Simulation summary

At the DFT (PBE) level, RbAuSe (space group Cmcm) (+1.5% shear strain between [001] and [010]) shows a theoretical E_gap of 1.72 eV. At the DFT (PBEsol) level, RuBiO3 (space group Pm-3m) shows a ΔE_f of -0.76 eV atom⁻¹. According to DFT (PBEsol), SrAl2HfO6 (space group R32) has a ΔE_f of -3.11 eV atom⁻¹. According to HSE06 hybrid DFT, Li2PbGeS4 (space group I-4) (biaxial ε_∥ = -2%, (001) plane) has a theoretical E_gap of 2.01 eV. In experiments on unstrained Li2PbGeS4 (tetragonal, I-42m), the band gap is 2.41 eV. At the PET-OMat-S (machine-learned potential) level, CeCuBi (space group F-43m) shows a bulk modulus K of 63 GPa. At the r2SCAN meta-GGA level, CsCoGeO4 (space group Pna21) shows a magnetic moment per atom of 0.00 Bohr magnetons per atom. According to DFT (PBEsol), Sr2ZrTiO6 (space group P4/mmm) (at 15 GPa) (remark: doubtful) has a hole eff. mass (directional harmonic avg.) of 1.246 m0. According to DFT (PBEsol), TaNbCN (space group P6_3mc) (biaxial ε_∥ = +0.8%, (0001) plane) has a DOS within ~0.2 eV of E_F of 0.303 states/eV per atom, an energy relative to the unstrained structure of 2.449 meV per atom and an average in-plane stress (tensile positive) of 4.500 GPa. According to r2SCAN meta-GGA, HfNb7N8 (space group Cmmm) has a volume per atom of 10.9 Å³/atom. At the PET-MAD-S 1.6 (machine-learned potential) level, a two-dimensional structure of ScSbSe3 shows a ΔE_f of -1.06 eV atom⁻¹. According to AM05, rock-salt SrS (space group Fm-3m) has a G_H of 33.56 GPa, a VRH Young's modulus of 82.42 GPa, an elastic modulus C11 of 114.7 GPa, an elastic modulus C12 of 18.34 GPa and an elastic modulus C44 of 26.26 GPa. According to DFT (PBE), TaW3 (space group Ama2) (uniaxially strained by +1.5% along [001]) has a volume per atom of 17.0 Å³/atom. At the HSE06+D3(BJ)-ATM level, luzonite Ga0.75Al0.25As (space group P-43m) (biaxial ε_∥ = +1.2%, (001) plane) shows a theoretical E_gap of 1.45 eV. As measured, Ga0.75Al0.25As (alloy, F-43m) has a band gap of 1.81 eV (film, 300 K, direct, reflectivity). At the r2SCAN+rVV10 level, a two-dimensional structure of PdTaNbS6 (biaxially strained in plane by +4%) shows an E_vac − E_VBM of 5.84 eV. According to DFT (PBEsol), ScTaTi4 (space group F-43m) (lattice parameters set to ScTaV4 values) has a DOS within ~0.2 eV of E_F of 2.230 states/eV per atom, a near-E_F spin polarization of -3.02 % and a maximum atom-resolved spin moment of 0.484 μB. According to vdW-DF-cx, InNi2Sb (space group P-6m2) has a volume per atom of 17.0 Å³/atom. At the MACE-MPA-0 (machine-learned potential) level, TiSi2O6 (space group C222) (under biaxial strain of +1.5% in the (001) plane, other dimensions fixed) shows an energy relative to the unstrained structure of 5.126 meV per atom and an average in-plane stress (tensile positive) of 3.368 GPa. At the DFT (PBE) level, ordered PbS0.2Te0.8 (space group I4/mmm) (biaxial ε_∥ = +1.5%, (001) plane) shows a volume per atom of 34.8 Å³/atom. At the DFT (PBEsol) level, Cu4OS (space group P-43m) (remark: doubtful) shows an average high-frequency dielectric constant of 9.948 and a zero-frequency electronic refractive index (directional average) of 3.154. According to PBEsol0, ordered AlP0.4As0.4Sb0.2 (space group I-4m2) has a theoretical E_gap of 2.25 eV. According to DFT-LDA, TiPtSe4 (space group P2/m) (remark: doubtful) has a DOS within ~0.2 eV of E_F of 0.297 states/eV per atom. According to DFT-LDA, RuCoNiAl3 (space group P4mm) (lattice parameters set to RuIrNiAl3 values) has a DOS within ~0.2 eV of E_F of 0.445 states/eV per atom and a maximum atom-resolved spin moment of 0.000 μB. According to PBE+U, MgMnZn8O10 (space group P3m1) has a volume per atom of 12.6 Å³/atom. At the DFT (PBE) level, Li2NiZrO4 (space group C2/m) (uniaxially strained by -0.8% along [010]) shows a magnetic moment per atom of 0.25 Bohr magnetons per atom. At the DFT (PBEsol) level, Nb2SiN (space group P4/mmm) shows a DOS within ~0.2 eV of E_F of 0.605 states/eV per atom, a Fermi-surface average of v_F of 5.531 10⁵ m/s, a G_H of 101.8 GPa, a VRH Young's modulus of 262.8 GPa, an elastic modulus C11 of 338.0 GPa and an elastic modulus C12 of 208.7 GPa. According to DFT (PBE), SrCu2O2 (space group I4_1/amd) (biaxial ε_∥ = +0.8%, (001) plane) has a volume per atom of 15.4 Å³/atom. At the PET-OMAD-S (machine-learned potential) level, Pd5B (space group I4/mmm) (uniaxially strained by -1.2% along [110]) shows a volume per atom of 13.6 Å³/atom. According to MACE-MPA-0 (machine-learned potential), ordered Na0.5Li0.5BiO3 (space group R3) has an elastic modulus C44 of 56.43 GPa, a polycrystalline Poisson's ratio ν (Hill average) of 0.261, a polycrystalline longitudinal sound velocity of 4.708 km/s, a transverse elastic wave velocity in the polycrystal of 2.676 km/s and a θ_D from elastic constants of 376.2 K. At the DFT (PBEsol) level, BaMnSb2 (space group I4/mmm) (uniaxially strained by +1.5% along [110]) shows an a of 4.413 angstrom, a c of 23.96 angstrom, a density of 6.204 g/cm³, an average nearest-neighbor distance of 2.999 angstrom, a minimum first-shell coordination distance d_min of Ba of 3.524 angstrom and a longest center-to-vertex distance in the Ba coordination polyhedron of 3.906 angstrom. In the lab, unstrained BaMnSb2 (D023, I4/mmm) shows a = 4.53, c = 24.34 Å. According to DFT (PBE), TiNbO4 (space group I-4m2) has a DOS within ~0.2 eV of E_F of 0.588 states/eV per atom, a near-E_F spin polarization of 73.46 % and a maximum atom-resolved spin moment of 0.460 μB. According to r2SCAN meta-GGA, Mo6PtSi (space group Pm-3) (remark: doubtful) has a DOS within ~0.2 eV of E_F of 0.401 states/eV per atom. According to r2SCAN meta-GGA, Ti2N2O (space group Cmc2_1) has a theoretical E_gap of 2.42 eV.